First-principles data

| Compound | Symmetry | System | Method | Result |
|---|---|---|---|---|
| beta-Nb2N | - | Bi_Nb center, 1 in 18 | GGA-PBEsol | density of states within about 0.4 eV of the Fermi level 0.466 states/eV per atom |
| PbSn2SSe2 | P-3m1 | (10-10) surface, 10.9 Å film | GGA-PBE | theoretical band gap 0.41 eV |